Computed values

Formula; Space group; Functional; Result
Ca2Ni9Ga; Cmmm, no. 65; r2SCAN meta-GGA; "average volume of calcium atoms by Bader partitioning 12.3 Å³; average volume of nickel atoms by Bader partitioning 13.8 Å³; average volume of gallium atoms by Bader partitioning 14.9 Å³"
ScHfCo2; Fm-3m; r2SCAN meta-GGA; "DOS at E_F with SOC 0.37 per eV per atom; atomisation energy per atom including spin-orbit effects 5.21 eV per atom"